{"formula": "KBrO3 (potassium bromate)", "sg": "R3m, No. 160", "xc": "derived from diffusion Monte Carlo on cohesion (with LDA's fixed nodes, against r²SCAN+rVV10)", "lowering of the cohesive energy by diffusion Monte Carlo [eV per atom]": 0.20}
{"formula": "SbSeI (antimony selenoiodide)", "sg": "C2/m, No. 12", "xc": "derived from diffusion Monte Carlo on cohesion (with LDA's fixed nodes, against r²SCAN+rVV10)", "lowering of the cohesive energy by diffusion Monte Carlo [eV per atom]": 0.21}
{"formula": "RbClF2", "sg": "P4/mmm, No. 123", "xc": "derived from diffusion Monte Carlo on cohesion (with LDA's fixed nodes, against r²SCAN+rVV10)", "lowering of the cohesive energy by diffusion Monte Carlo [eV per atom]": 0.16}
{"formula": "YHSe", "sg": "P-6m2, No. 187", "xc": "derived from diffusion Monte Carlo on cohesion (with LDA's fixed nodes, against r²SCAN+rVV10)", "lowering of the cohesive energy by diffusion Monte Carlo [eV per atom]": 0.03}
{"formula": "α-Zr2N2S", "xc": "derived from diffusion Monte Carlo on cohesion (with LDA's fixed nodes, against r²SCAN+rVV10)", "lowering of the cohesive energy by diffusion Monte Carlo [eV per atom]": -0.02}
{"formula": "fluorite-type strontium chloride", "xc": "derived from diffusion Monte Carlo on cohesion (with LDA's fixed nodes, against r²SCAN+rVV10)", "lowering of the cohesive energy by diffusion Monte Carlo [eV per atom]": 0.10}
{"formula": "IBr (iodine monobromide)", "sg": "Cmcm, No. 63", "xc": "derived from diffusion Monte Carlo on cohesion (with LDA's fixed nodes, against r²SCAN+rVV10)", "lowering of the cohesive energy by diffusion Monte Carlo [eV per atom]": 0.19}
{"formula": "1T-ZrSe2", "sg": "P-3m1", "xc": "derived from diffusion Monte Carlo on cohesion (with LDA's fixed nodes, against r²SCAN)", "lowering of the cohesive energy by diffusion Monte Carlo [eV per atom]": -0.12}
{"formula": "H (hydrogen)", "sg": "P6_3/mmc, No. 194", "xc": "derived from diffusion Monte Carlo on cohesion (with LDA's fixed nodes, against r²SCAN+rVV10)", "lowering of the cohesive energy by diffusion Monte Carlo [eV per atom]": -0.04}
{"formula": "PbFCl-type barium fluorochloride", "xc": "derived from diffusion Monte Carlo on cohesion (with LDA's fixed nodes, against r²SCAN)", "lowering of the cohesive energy by diffusion Monte Carlo [eV per atom]": -0.02}